First-principles data

compound, space group, theory, "absorption cross section per particle volume (C_abs/V) for a small sphere immersed in water, 400 to 700 nm [μm²/μm³]", "absorption cross section per particle volume (C_abs/V) for a small sphere immersed in water, 700 to 1350 nm [μm²/μm³]"
Zr₂PtAl₃ intermetallic, "R3̄m, no. 166", r2SCAN, 17, 4.9
zirconium ruthenium rhodium boride (ZrRu₂RhB), "P4/mmm, no. 123", r2SCAN, 5.6, 4.9
lanthanum palladium zinc silicide (La₂Pd₃ZnSi₄), "P4̄m2, no. 115", r2SCAN, 18, 7.9
Y2InSn2, P4/mbm, r2SCAN, 13, 4.9